First-principles data

Task: estimate the PBEsol result for a neutral H vacancy (site 4 of 5) in Engel's salt (KMgH$_9$C$_2$O$_{10}$) (46 atoms per supercell).
Answer: net magnetic moment of the simulation cell (spin only) 1 μB and largest single-site spin moment (m$_{max}$) 0.285 μB

Task: estimate the LDA result for ReSi$_5$N$_8$ in P1 (dopants far apart).
Answer: net magnetic moment of the simulation cell (spin only) 2 μB and largest single-site spin moment (m$_{max}$) 0.696 μB

Task: estimate the r2SCAN+rVV10 result for a neutral Bi vacancy (4-fold site) in Bi$_3$Mg$_4$Cs in P4/mmm (32 atoms per supercell).
Answer: net magnetic moment of the simulation cell (spin only) 1 μB and largest single-site spin moment (m$_{max}$) 0.062 μB

Task: estimate the vdW-DF2 result for Rh at the Si position in cubic CaSiO$_3$ perovskite (1-in-8 replacement).
Answer: net magnetic moment of the simulation cell (spin only) 0.999 μB and largest single-site spin moment (m$_{max}$) 0.443 μB

Q: What does r2SCAN+D3(BJ)-ATM give for Sn at the In position (next to 4 P) in Al$_5$In$_2$P$_4$Sb$_3$ in Cm (10% Sn-doped)?
A: The net magnetic moment of the simulation cell (spin only) is 1 μB and the largest single-site spin moment (m$_{max}$) is 0.164 μB.

Task: estimate the PBEsol result for Ti at the Y position (site 1 of 2) in hexagonal GaYO$_3$ in P6$_3$cm (1-in-6 replacement) (remark: doubtful: the moment doesn't fit the electron count, so bands are partly filled on this k-mesh).
Answer: net magnetic moment of the simulation cell (spin only) 0.812 μB and largest single-site spin moment (m$_{max}$) 0.565 μB

Task: estimate the optB86b-vdW result for Pb at the In position (6-fold site) in brownmillerite In$_2$Ba$_2$O$_5$ (1-in-8 replacement) (remark: doubtful).
Answer: net magnetic moment of the simulation cell (spin only) 0.094 μB and largest single-site spin moment (m$_{max}$) 0.023 μB

Task: estimate the r²SCAN result for N substituting for O (site 2 of 2) in Gd3YO6 in R-3 (8.33% N).
Answer: net magnetic moment of the simulation cell (spin only) 43 μB and largest single-site spin moment (m$_{max}$) 6.932 μB

Task: estimate the PBEsol result for Cs at the Ba position in BaSO$_4$ in Pnma (1-in-8 replacement).
Answer: net magnetic moment of the simulation cell (spin only) 1 μB and largest single-site spin moment (m$_{max}$) 0.073 μB

Q: What does PBEsol give for Ti at the Ag position in AgBC$_4$N$_4$ in P-43m (1-in-4 replacement)?
A: The net magnetic moment of the simulation cell (spin only) is 1 μB and the largest single-site spin moment (m$_{max}$) is 0.484 μB.

Q: What does PBEsol give for Cd at the Ga position in Al$_3$GaN$_3$P in Pm (1-in-4 replacement) (remark: doubtful)?
A: The net magnetic moment of the simulation cell (spin only) is 0.246 μB and the largest single-site spin moment (m$_{max}$) is 0.034 μB.

Task: estimate the LDA result for Ir at the Pd position in PdCs$_2$Sb$_2$ in C2/c (1-in-6 replacement).
Answer: net magnetic moment of the simulation cell (spin only) 0.993 μB and largest single-site spin moment (m$_{max}$) 0.473 μB

Q: What does r²SCAN give for a neutral O vacancy (site 7 of 8) in V$_3$LiO$_8$ in P2$_1$/m (48 atoms per supercell)?
A: The net magnetic moment of the simulation cell (spin only) is 2 μB and the largest single-site spin moment (m$_{max}$) is 0.865 μB.

Task: estimate the PBEsol result for Fe at the Zn position in ZnBa$_2$O$_3$ in C2/c (1-in-4 replacement).
Answer: net magnetic moment of the simulation cell (spin only) 4 μB and largest single-site spin moment (m$_{max}$) 3.103 μB

Q: What does vdW-DF-cx give for a neutral Li interstitial in Li2AgBiCl6 in R3 (30-atom cell)?
A: The net magnetic moment of the simulation cell (spin only) is 1 μB and the largest single-site spin moment (m$_{max}$) is 0.704 μB.

Q: What does PBEsol give for Mn at the Zn position (site 1 of 2) in ZnCd$_3$S$_4$ in P3m1 (1-in-6 replacement)?
A: The net magnetic moment of the simulation cell (spin only) is 5 μB and the largest single-site spin moment (m$_{max}$) is 4.200 μB.

Task: estimate the r²SCAN result for a neutral Ga vacancy (next to 2 Ga and 6 Mn) in Mn6Ga5 in P63/mmc (44-atom cell) (remark: doubtful).
Answer: net magnetic moment of the simulation cell (spin only) 83.05 μB

Q: What does PBEsol give for Bi at the Pt position (site 4 of 4) in a sheet of Pt$_4$S$_3$Se$_5$ (12.5% Bi-doped) (remark: doubtful)?
A: The net magnetic moment of the simulation cell (spin only) is 0.333 μB and the largest single-site spin moment (m$_{max}$) is 0.038 μB.

Task: estimate the HLE17 result for Bi substituting for Ge in SrSnGeO5 in C2/c (1 in 4).
Answer: net magnetic moment of the simulation cell (spin only) 1 μB and largest single-site spin moment (m$_{max}$) 0.217 μB

Q: What does r²SCAN give for Ge at the Al position (site 3 of 7) in Al$_7$As$_2$Sb$_5$ in R3m (1-in-21 replacement) (remark: doubtful)?
A: The net magnetic moment of the simulation cell (spin only) is 0.333 μB and the largest single-site spin moment (m$_{max}$) is 0.044 μB.

Q: What does r²SCAN give for Cd at the In position in Al$_5$InP$_2$As$_4$ in Pm (1-in-4 replacement) (remark: doubtful: the moment doesn't fit the electron count, so bands are partly filled on this k-mesh)?
A: The net magnetic moment of the simulation cell (spin only) is 0.750 μB and the largest single-site spin moment (m$_{max}$) is 0.103 μB.

Q: What does r2SCAN+D3(BJ) give for Nb at the Zr position in ZrSe$_2$Br$_2$ in C2/m (1-in-10 replacement)?
A: The net magnetic moment of the simulation cell (spin only) is 1 μB and the largest single-site spin moment (m$_{max}$) is 0.658 μB.

Q: What does r2SCAN+D3(BJ)-ATM give for AlGa$_6$CN$_6$ in C2 (intermediate pair) (remark: doubtful: the moment doesn't fit the electron count, so bands are partly filled on this k-mesh)?
A: The net magnetic moment of the simulation cell (spin only) is 1.802 μB and the largest single-site spin moment (m$_{max}$) is 0.342 μB.

Q: What does PBEsol give for neutral interstitial H in IrCaNaH$_6$ in F-43m (72 atoms per supercell) (remark: doubtful)?
A: The net magnetic moment of the simulation cell (spin only) is 0.206 μB and the largest single-site spin moment (m$_{max}$) is 0.009 μB.

Task: estimate the r²SCAN result for a neutral interstitial H atom in RaB$_2$PbO$_6$ in R-3 (40 atoms per supercell).
Answer: net magnetic moment of the simulation cell (spin only) 1 μB

Task: estimate the r²SCAN result for Te at the Br position in HPbSeBr in C2/m (1-in-6 replacement).
Answer: net magnetic moment of the simulation cell (spin only) 1 μB and largest single-site spin moment (m$_{max}$) 0.370 μB

Task: estimate the r²SCAN result for C at the O position (next to 1 Nb) in tetragonal perovskite NbKO$_3$ (1-in-18 replacement).
Answer: net magnetic moment of the simulation cell (spin only) 2 μB and largest single-site spin moment (m$_{max}$) 1.152 μB

Q: What does r2SCAN+D3(BJ)-ATM give for Ge substituting for As (site 1 of 2) in Ga5N2As2Sb in R3m (1 in 8) (remark: doubtful: the moment doesn't fit the electron count, so bands are partly filled on this k-mesh)?
A: The net magnetic moment of the simulation cell (spin only) is 0.554 μB and the largest single-site spin moment (m$_{max}$) is 0.048 μB.

Q: What does PBEsol give for Sn at the B position in chalcopyrite CuBS$_2$ (1-in-8 replacement) (remark: doubtful)?
A: The net magnetic moment of the simulation cell (spin only) is 0.094 μB and the largest single-site spin moment (m$_{max}$) is 0.018 μB.

Q: What does PBEsol give for Sb at the Hg position in HgLiCsTe$_2$ in I-4m2 (1-in-5 replacement)?
A: The net magnetic moment of the simulation cell (spin only) is 0.925 μB and the largest single-site spin moment (m$_{max}$) is 0.184 μB.

Task: estimate the PBEsol result for a neutral Al-on-Ni antisite in NbCoNiAl in F-43m (32-atom cell) (remark: doubtful).
Answer: net magnetic moment of the simulation cell (spin only) 3.427 μB

Q: What does LDA give for a neutral Se vacancy (site 4 of 4) in pseudo-hollandite Cr$_5$TlSe$_8$ (28 atoms per supercell)?
A: The net magnetic moment of the simulation cell (spin only) is 32 μB and the largest single-site spin moment (m$_{max}$) is 3.835 μB.